{"compound": "monoclinic GaAlNP", "space_group": "Cm", "system": "Sb-on-P substitution (SbP) (site 2 of 3), 1/9 substitution", "method": "DFT (r2SCAN)", "lattice parameter along the a axis [Å]": 13.22, "unit-cell parameter b [Å]": 3.520, "c lattice constant [Å]": 8.302, "average distance from the dopant site to its 4 nearest neighbors [Å]": 2.480, "relative change in mean atomic volume [%]": 2.408}
{"compound": "monoclinic TeAsI", "space_group": "P21/m", "method": "rVV10", "incompressibility [GPa]": 24}